Simulation summary

* a 4-layer stack of GaSe in AbbA BccB CaaC AccA stacking, sites lettered from the bottom, anions in capitals: DFT-LDA (remark: not checked against measurements) interlayer gap d between layers 1 and 2 from the bottom, measured between facing atomic planes 3.097 Å, interlayer gap d between layers 2 and 3 from the bottom, measured between facing atomic planes 3.096 Å, interlayer gap d between layers 3 and 4 from the bottom, measured between facing atomic planes 3.144 Å